Calculated properties

Within DFT (PBE), SnSi3CGe3 [R3m] is found to have a formation energy of 0.30 eV/atom.
Within DFT-LDA, tetragonal C3 Si1 [P-4m2, tetragonal] is found to have a formation energy of 0.43 eV/atom.
MnCo7 [P4/mmm] was studied in PET-OMat-S (machine-learned potential), where its formation energy equals 0.04 eV/atom.
Mg4AlSb [R-3m] was studied in DFT (PBEsol), where its formation energy equals -0.09 eV/atom.
Sr2IrVO6 [I4/m] was studied in DFT-LDA (remark: doubtful: it includes the strain energy of another functional's geometry), where its formation energy equals -2.59 eV/atom.
Within LAK, rhombohedral Cd2 Ge1 O6 Sn1 [R3, rhombohedral] (remark: doubtful: it includes the strain energy of another functional's geometry) is found to have a formation energy of -1.76 eV/atom.
Within MACE-MPA-0+D3(BJ) (machine-learned potential), PrSc3B4O12 [R32] is found to have a formation energy of -3.24 eV/atom.
CoPdGe2 [P21] was studied in MACE-MPA-0 (machine-learned potential), where its formation energy equals -0.23 eV/atom.
trigonal C6 Pb1 Si5 [P31m, trigonal] was studied in PBE+D3(BJ), where its formation energy equals 0.03 eV/atom.
Within revPBE, monoclinic yttrium scandium nitride YScN2 [C2/m, monoclinic] is found to have a formation energy of -1.62 eV/atom.
SrNi2Ge2 [I4/mmm] was studied in DFT (PBE), where its formation energy equals -0.51 eV/atom.
hexagonal niobium tungsten molybdenum carbide NbW4MoC6 [P-6m2, hexagonal] was studied in PET-MAD-S 1.6 (machine-learned potential), where its formation energy equals -0.26 eV/atom.